{"compound": "TlCuO", "space_group": "R-3c", "system": "temperature: 300", "method": "Boltzmann equation in r2SCAN+U", "r2SCAN+U average phonon linewidth-to-frequency ratio at 300 K [%]": 11.6}
{"compound": "langbeinite K2Ni2S3O12", "system": "temperature: 300", "method": "Boltzmann equation in r2SCAN+U", "r2SCAN+U average phonon linewidth-to-frequency ratio at 300 K [%]": 18.3}
{"compound": "Cr3Ni2RbCsO12", "space_group": "P213", "system": "temperature: 300", "method": "Boltzmann equation in r2SCAN+U", "r2SCAN+U average phonon linewidth-to-frequency ratio at 300 K [%]": 5.0, "relative coherence contribution to the lattice thermal conductivity at 300 K (r2SCAN+U) [%]": 53}
{"compound": "Cu2Ta4O11", "space_group": "C2/c", "system": "temperature: 300", "method": "Boltzmann equation in r2SCAN+U", "r2SCAN+U average phonon linewidth-to-frequency ratio at 300 K [%]": 8.4}
{"compound": "Ag2BiNi2As3O12", "space_group": "I41/acd", "system": "temperature: 300", "method": "Boltzmann equation in r2SCAN+U", "r2SCAN+U average phonon linewidth-to-frequency ratio at 300 K [%]": 3.2, "relative coherence contribution to the lattice thermal conductivity at 300 K (r2SCAN+U) [%]": 37}
{"compound": "Cr12Ni8TlCs7O48", "space_group": "R3", "system": "temperature: 300", "method": "Boltzmann equation in r2SCAN+U", "r2SCAN+U average phonon linewidth-to-frequency ratio at 300 K [%]": 3.3, "relative coherence contribution to the lattice thermal conductivity at 300 K (r2SCAN+U) [%]": 55}
{"compound": "V3Ni2AgCa2O12", "space_group": "P21/c", "system": "temperature: 300", "method": "Boltzmann equation in r2SCAN+U", "r2SCAN+U average phonon linewidth-to-frequency ratio at 300 K [%]": 4.0, "relative coherence contribution to the lattice thermal conductivity at 300 K (r2SCAN+U) [%]": 60}
{"compound": "V3KSi2O9", "space_group": "P63/mmc", "system": "temperature: 300", "method": "Boltzmann equation in r2SCAN+U", "r2SCAN+U average phonon linewidth-to-frequency ratio at 300 K [%]": 1.1, "proportion of κ_lat due to intermode phonon tunnelling at 300 K (Boltzmann transport, r²SCAN+U) [%]": 4.59}
{"compound": "Ni2(AsO4)F", "space_group": "Cc", "system": "temperature: 300", "method": "Boltzmann equation in r2SCAN+U", "r2SCAN+U average phonon linewidth-to-frequency ratio at 300 K [%]": 1.9, "relative coherence contribution to the lattice thermal conductivity at 300 K (r2SCAN+U) [%]": 12}
{"compound": "PtFeKO4", "space_group": "P21/m", "system": "temperature: 300", "method": "Boltzmann equation in r2SCAN+U", "r2SCAN+U average phonon linewidth-to-frequency ratio at 300 K [%]": 1.5, "proportion of κ_lat due to intermode phonon tunnelling at 300 K (Boltzmann transport, r²SCAN+U) [%]": 3.14}
{"compound": "V2Ti5O13", "space_group": "P-1", "system": "temperature: 300", "method": "Boltzmann equation in r2SCAN+U", "r2SCAN+U average phonon linewidth-to-frequency ratio at 300 K [%]": 3.1, "proportion of κ_lat due to intermode phonon tunnelling at 300 K (Boltzmann transport, r²SCAN+U) [%]": 26.23}
{"compound": "WCu3O6", "space_group": "Pa-3", "system": "temperature: 300", "method": "Boltzmann equation in r2SCAN+U", "r2SCAN+U average phonon linewidth-to-frequency ratio at 300 K [%]": 6.0, "proportion of κ_lat due to intermode phonon tunnelling at 300 K (Boltzmann transport, r²SCAN+U) [%]": 32.77}
{"compound": "Ag2Zn2FeP3O12", "space_group": "P21", "method": "Boltzmann equation in r2SCAN+U", "r2SCAN+U average phonon linewidth-to-frequency ratio at 300 K [%]": 14.0}